Computed values

| compound | space group | method | result |
|---|---|---|---|
| ordered Zr₂In₀.₅Ga₀.₅ | P4/mcc | r2SCAN | zirconium 4d density of states at the Fermi energy per eV per zirconium atom 1.06; indium 5s density of states at the Fermi energy per eV per indium atom 0.027; indium 5p density of states at the Fermi energy per eV per indium atom 0.34; gallium 4s density of states at the Fermi energy per eV per gallium atom 0.019; gallium 4p density of states at the Fermi energy per eV per gallium atom 0.34 |
| GaTi₄CN₂ | P6₃/mmc | r2SCAN | titanium 3d density of states at the Fermi energy per eV per titanium atom 0.85; gallium 4s density of states at the Fermi energy per eV per gallium atom 0.007; gallium 4p density of states at the Fermi energy per eV per gallium atom 0.084; carbon 2p density of states at the Fermi energy per eV per carbon atom 0.20; nitrogen 2p density of states at the Fermi energy per eV per nitrogen atom 0.090 |